* Li2CaMgBr4Cl2 [P1]: DFT (r2SCAN) average high-frequency dielectric constant 3.040, mean long-wavelength refractive index 1.744
* Mg2TaN3 [C2/m]: DFT (PBEsol) average high-frequency dielectric constant 8.258, mean long-wavelength refractive index 2.874
* ordered CuScS1.5Te0.5 [C2]: DFT (PBEsol) (remark: doubtful) average high-frequency dielectric constant 14.54, mean long-wavelength refractive index 3.813
* Rb2MgI2Cl2 [I4/mmm]: DFT (LDA) average high-frequency dielectric constant 2.886, mean long-wavelength refractive index 1.699, optical birefringence (extraordinary minus ordinary) -0.121
* BaSrBiTaO6 [Cm]: DFT (PBEsol) average high-frequency dielectric constant 5.587, mean long-wavelength refractive index 2.364
* BeCd2Te3 [P3m1], +2.4% biaxial strain in the (0001) plane: DFT (PBEsol) (remark: doubtful) average high-frequency dielectric constant 8.456, mean long-wavelength refractive index 2.908
* TiSi3C4 [P-4m2]: DFT (PBEsol) (remark: doubtful) average high-frequency dielectric constant 9.882, Tr(κ_L)/3 at 300 K 115.1 W/m-K, 300 K lattice thermal conductivity (LTC) transverse to the c axis 145.4 W/m-K, phonon thermal conductivity along the c-axis at 300 K 54.39 W/m-K, lattice thermal conductivity (κ_xx + κ_yy + κ_zz)/3 at 300 K with one isotope per element 128.1 W/m-K, mean long-wavelength refractive index 3.144
* CsLi2Au3Br6 [C2/m]: DFT (r2SCAN) average high-frequency dielectric constant 3.288, mean long-wavelength refractive index 1.813